| Formula | Space group | System | Theory | Surface formation energy [J/m2] |
|---|---|---|---|---|
| Ti3CSe | Cmcm | (130) surface | DFT (r2SCAN) | 1.36 |
| Ge$_2$Sb$_2$Se$_5$ | No. 164 | (0001) face | DFT (r2SCAN) | 0.04 |
| Ba2TiOF6 | Cc | (010) surface | r2SCAN+U+rVV10 | 0.53 |
| BaTl2 | P63/mmc | (20-23) surface | r2SCAN+rVV10 | 0.69 |